| Formula | Space group | Functional | Density of states N(E) averaged over approximately E$_F$ ± 0.2 eV [states/eV per atom] |
|---|---|---|---|
| Al$_2$AsSb | No. 123 | r2SCAN meta-GGA | 0.499 |